Computed values

GeBi2Te4, sheet by PBE0@PBE → ionization potential (IP) 5.6 eV
PbSe, nanosheet by r2SCAN (remark: doubtful) → ionization potential (IP) 6.7 eV